Calculated properties

At the LDA level, anatase TiO2 with 1 Si for Ti in 8 formula units ((001) film at -2% biaxial strain, space group P2, the ideal anatase cell's axes a ≤ b) (remark: not checked against measurements; includes local shifts around the defects) shows a mean Ti polar displacement ⟨u_a⟩ of 0.001 Å, a mean Ti polar displacement ⟨u_b⟩ of 0.001 Å, a site-averaged Ti polar displacement δ_c of 0.000 Å and a formal-charge ionic polarization of 0.4 μC/cm².
According to LDA, perovskite BaTiO3 with 6 Ti replaced by Sn in a supercell of 8 formula units (1 SQS cell, unstressed, sp. gr. P4mm, a_pc ≤ b_pc ≤ c_pc) (remark: not checked against measurements; includes local shifts around the defects) has a mean Ti polar displacement ⟨u_a⟩ of 0.000 Å, a mean Ti polar displacement ⟨u_b⟩ of 0.000 Å, a site-averaged Ti polar displacement δ_c of 0.137 Å and a formal-charge ionic polarization of 5.9 μC/cm².